Computed values

With HSE06 hybrid DFT, we obtain for interstitial H in amorphous Sn-Zn oxide (Sn:Zn = 1:2) (Fermi level at the conduction band minimum, against ½H2) (remark: a learned potential made the glass; not checked against measurements) a std. dev. over samples of E_f at the most stable site, charge +1 of 0.11 eV and a sample-to-sample standard deviation of the defect formation energy at the lowest-energy site (q = -1, only hydride configurations counted at q = -1) of 0.21 eV.